TiCo₇ (1 1 0) surface in Fm3̄m, #225 | r²SCAN | E_vac − EF 4.43 eV
Fe₁₃Co₂ (2 0 1̄) surface in C2/m, #12 | r²SCAN | E_vac − EF 3.96 eV
TiV₅ (1 1 0) surface in C2/m, #12 | GGA-PBEsol | E_vac − EF 3.94 eV
O3-NaTiO₂ (0001) surface in R3̄m, #166 | r²SCAN | E_vac − EF 2.85 eV
Fe₄Al₃ (0 0 1) surface in I4/mmm, #139 | r²SCAN | E_vac − EF 3.89 eV
MnCo₂Ga₃ (1 0 2) surface in P4/mmm, #123 | r²SCAN | E_vac − EF 4.46 eV
Hf₂NbAl (0 4 1) surface in Cmcm, #63 | r²SCAN | E_vac − EF 3.88 eV
SnVO4 in Cmmm, (021) surface | r²SCAN | E_vac − EF 4.81 eV
Ti4Sn in Imma, (105) surface | r²SCAN | E_vac − EF 4.20 eV
ZrCuGa (101̄3) surface in P6₃/mmc, #194 | r²SCAN | E_vac − EF 3.77 eV
Ti₄ZnGa₅ (1 0 0) surface in P4/m, #83 | r²SCAN | E_vac − EF 4.22 eV
Ti₃MoGa₂ (101̄3) surface in P3̄m1, #164 | r²SCAN | E_vac − EF 4.20 eV
ReCo₂ (1 1 0) surface in Fd3̄m, #227 | r²SCAN | E_vac − EF 4.55 eV
SrRhZn3 in P4/nmm, (201) surface | r²SCAN | E_vac − EF 3.41 eV
LaNi₄Ga (112̄1) surface in P6̄m2, #187, non-spin-polarized | r²SCAN | E_vac − EF 3.75 eV
BaPt₂As₂ (1 1 4) surface in I4/mmm, #139 | r²SCAN | E_vac − EF 3.74 eV
Li₃MoO₄ (0 1 2) surface in Pmmn, #59 | r²SCAN | E_vac − EF 2.92 eV
Ir₂Pb₃ (112̄0) surface in R3̄c, #167 | r²SCAN | E_vac − EF 4.06 eV
Ni₂PdP (0 2 1) surface in Cmcm, #63, non-spin-polarized | r²SCAN | E_vac − EF 4.79 eV
La₂Ru (1 1 0) surface in Pnma, #62 | r²SCAN | E_vac − EF 2.68 eV
Zr₈Bi (0 0 1) surface in Cmcm, #63 | r²SCAN | E_vac − EF 3.99 eV
MnCoAl₂ (1 0 2) surface in P4/mmm, #123 | r²SCAN | E_vac − EF 4.74 eV
TiNiGe (2 1 0) surface in Pnma, #62, non-spin-polarized | r²SCAN | E_vac − EF 4.58 eV
BaIr₂In₃ (3 1 0) surface in Cmcm, #63 | r2SCAN+rVV10 | E_vac − EF 3.69 eV